DFT results

Compound; Symmetry; Case; Theory; Remark; Specific surface energy [J/m2]
AgCuZnGeTe4; I-4; (123) surface plane; r²SCAN+rVV10; -; 0.52
L12 Cu3Au; Pm-3m; (111) surface; r2SCAN; -; 1.33
DySbTe3; R3m; (11-20) surface plane; r²SCAN+rVV10; -; 0.63
Nb3SiC; Cmcm; (131) surface plane; r²SCAN+rVV10; -; 2.69
BeGa2O4; Pnma; (110) surface plane; r²SCAN+U; -; 1.74
perovskite GdCrO3; -; (301) surface plane; r²SCAN+U; may be polar; 1.82
Cu2GeTeS2; Cc; (11-2) surface; r²SCAN+rVV10; -; 0.48
Zr4Ga3Ge; Pmm2; (001) surface plane; r2SCAN; -; 1.59
MgInGaO4; P4122; (001) surface plane; r2SCAN; -; 1.47
MgNi3P2; C2/m; (11-3) surface plane, spin-restricted; r2SCAN; -; 1.17
WRu3; P-6m2; (0001) surface plane; r2SCAN; -; 2.43
SrVSe3; P21; (11-1) surface plane; r2SCAN; -; 0.25
Ga4GeS4; Pa-3; (111) surface plane; r2SCAN; may be polar; 0.77
CsAs2Te4; P1; (101) surface; r²SCAN+rVV10; -; 0.21
HfCoGa; P-62m; (11-21) surface plane; r2SCAN; -; 2.01
Tb; R-3m; (10-11) surface; r²SCAN+rVV10; -; 1.20